First-principles data

When Pd on the Au site (next to 4 Au and 8 Pt) in Pt₅Au₃ in I4/mmm, No. 139 (1/12 substitution) is calculated with DFT (PBE), the electronic DOS in a window of about ±0.4 eV centered on the Fermi energy is 0.981 states/eV per atom.
We ran PBE+D3(BJ) on Zr substituting for Hf in HfNbSnS6 in P3m1 (1 in 4) and found that its electronic DOS in a window of about ±0.4 eV centered on the Fermi energy is 0.249 states/eV per atom.
We ran DFT (PBE) on Ta substituting for Zr in HfZrTiN3 in P3m1 (1 in 4) and found that its electronic DOS in a window of about ±0.4 eV centered on the Fermi energy is 0.336 states/eV per atom.
When Ge in I4₁/amd, No. 141 (with +0.5% equibiaxial strain applied parallel to (001)) is calculated with GFN1-xTB (tight binding), the electronic DOS in a window of about ±0.4 eV centered on the Fermi energy is 0.061 states/eV per atom.
We ran DFT (r2SCAN) on Au on the Co site (next to 2 Co, 2 Pt and 6 Si) in Co₂PtPdSi₄ in Pm, No. 6 (1/8 substitution) and found that its electronic DOS in a window of about ±0.4 eV centered on the Fermi energy is 0.242 states/eV per atom.
When a neutral B interstitial in pyrite-type SiP2 in Pa-3 (24-atom cell) is calculated with DFT (PBEsol), the electronic DOS in a window of about ±0.4 eV centered on the Fermi energy is 0.108 states/eV per atom.
When Ta₂NbB₂ in P4/mbm, No. 127 is calculated with rSCAN, the electronic DOS in a window of about ±0.4 eV centered on the Fermi energy is 0.274 states/eV per atom.
We ran DFT (PBE) on a neutral Zr-on-Nb antisite defect in ZrNb₃B₈ in P6/mmm, No. 191 (calculated in a cell of 24 atoms) and found that its electronic DOS in a window of about ±0.4 eV centered on the Fermi energy is 0.283 states/eV per atom.
We ran optB88-vdW on W₃AlMo₂N₆ in Cm, No. 8 and found that its electronic DOS in a window of about ±0.4 eV centered on the Fermi energy is 0.323 states/eV per atom.
We ran DFT (PBEsol) on Pt on the Cu site in AlCu in R3̄m, No. 166 (1/16 substitution) and found that its electronic DOS in a window of about ±0.4 eV centered on the Fermi energy is 0.325 states/eV per atom.
We ran DFT (r2SCAN) on PtCoO2 in R-3m and found that its electronic DOS in a window of about ±0.4 eV centered on the Fermi energy is 0.174 states/eV per atom.
We ran DFT (r2SCAN) on Ti₂W₂Cu in Cm, No. 8 and found that its electronic DOS in a window of about ±0.4 eV centered on the Fermi energy is 0.922 states/eV per atom.
When KAu₄Sn₂ in I4/mcm, No. 140 is calculated with PBE+D3(BJ), the electronic DOS in a window of about ±0.4 eV centered on the Fermi energy is 0.350 states/eV per atom.
We ran SCAN on Hf3TaC4 in R-3m and found that its electronic DOS in a window of about ±0.4 eV centered on the Fermi energy is 0.192 states/eV per atom.
When a neutral vacant Y site in YSc₂N₃ in P3̄m1, No. 164 (calculated in a cell of 24 atoms) is calculated with DFT (PBEsol), the electronic DOS in a window of about ±0.4 eV centered on the Fermi energy is 0.353 states/eV per atom.
When Se on the As site in rock-salt AlAs (1/27 substitution) is calculated with DFT (PBEsol) (remark: doubtful), the electronic DOS in a window of about ±0.4 eV centered on the Fermi energy is 0.314 states/eV per atom.
We ran DFT (r2SCAN) on a neutral vacant Sb site in CuAl2-type CrSb₂ in I4/mcm, No. 140 (calculated in a cell of 24 atoms) and found that its electronic DOS in a window of about ±0.4 eV centered on the Fermi energy is 0.547 states/eV per atom, its spin polarization near the Fermi level is 17.95 %, its total spin moment ms of the cell is 24.86 μ_B and its largest atomic spin magnetic moment is 3.418 μ_B.
We ran r2SCAN+D3(BJ) on ZrMoS₄ in Cm, No. 8 (remark: doubtful) and found that its electronic DOS in a window of about ±0.4 eV centered on the Fermi energy is 0.164 states/eV per atom.
When fcc Cu is calculated with DFT (PBEsol), the electronic DOS in a window of about ±0.4 eV centered on the Fermi energy is 0.316 states/eV per atom, the directionally averaged bare plasma frequency is 9.104 eV and the ρ0λ averaged over transport directions is 6.543 10⁻¹⁶ Ω m². Experimentally, Cu (Fm-3m) has a plasma energy of 9.3 eV (bulk, Drude parameter).
When a neutral Cu-on-Mo antisite defect in WMoCuAl₅ in P4/mmm, No. 123 (calculated in a cell of 32 atoms) is calculated with DFT (r2SCAN), the electronic DOS in a window of about ±0.4 eV centered on the Fermi energy is 0.226 states/eV per atom.
When Al on the Si site in NbSiC₂ in R3m, No. 160 (14.3% Al doping) is calculated with DFT (PBE), the electronic DOS in a window of about ±0.4 eV centered on the Fermi energy is 0.372 states/eV per atom.
When a neutral vacant Ti site (15-fold site) in Ti₅Si₃ in P6₃/mcm, No. 193 (calculated in a cell of 32 atoms) is calculated with DFT (PBEsol), the electronic DOS in a window of about ±0.4 eV centered on the Fermi energy is 0.718 states/eV per atom.
When As substituting for Ge in Si4C3Ge in Amm2 (1 in 4) is calculated with DFT (r2SCAN), the electronic DOS in a window of about ±0.4 eV centered on the Fermi energy is 0.097 states/eV per atom.
When L12 Pd₃Pt in Pm3̄m, No. 221 is calculated with DFT (r2SCAN) (remark: doubtful), the electronic DOS in a window of about ±0.4 eV centered on the Fermi energy is 1.501 states/eV per atom.